DFT results

Si(100)-2×1:H, with a single H on every dimer atom, tricarbonyl(trimethylenemethane)ruthenium adsorbed on a full inhibitor layer of butylphosphonic acid (bound by BuPO3H2 + H* → PC4H10O3* + H2; 5.1 per nm²), simulation cell cross-section 1.18 nm² / r2SCAN+rVV10 / shortest distance from the molecule's O to an inhibitor's H: 2.59 Å / Ru height of the precursor above the pristine layer's top heavy atom: 2.6 Å
bare (110) face of molybdenum, tricarbonyl(cycloheptatriene)molybdenum adsorbed on a full inhibitor layer of pyridine (bound by pyridine → C5H4N* + ½ H2; 4.6 per nm²), simulation cell cross-section 1.54 nm² / r2SCAN+rVV10 / shortest distance from the molecule's O to an inhibitor's H: 2.48 Å / Mo height of the precursor above the pristine layer's top heavy atom: 3.6 Å / Q_Bader(adsorbate): -0.13 e
bare C54-TiSi2(001) slab, tricarbonyl(trimethylenemethane)ruthenium adsorbed on a full inhibitor layer of aniline (bound by aniline → C6H6N* + H*; 4.5 per nm²), less one molecule per cell,, simulation cell cross-section 1.57 nm² / r2SCAN+rVV10 (remark: the slab has a lower form) / shortest distance from the molecule's O to an inhibitor's H: 2.63 Å / Ru height of the precursor above the pristine layer's top heavy atom: 1.3 Å / Q_Bader(adsorbate): -0.04 e
bare (110) face of tungsten, Hf(NO3)4 adsorbed on a full inhibitor layer of bis(dimethylamino)dimethylsilane (bound by SiMe2(NMe2)2 → SiC4H12N* + C2H6N*; 1.3 per nm²), simulation cell cross-section 1.48 nm² / r2SCAN+rVV10 (remark: the adsorbed precursor is ionized, so this holds only at about one per cell) / shortest distance from the molecule's O to an inhibitor's H: 2.48 Å / Hf height of the precursor above the pristine layer's top heavy atom: 3.0 Å / Q_Bader(adsorbate): -0.53 e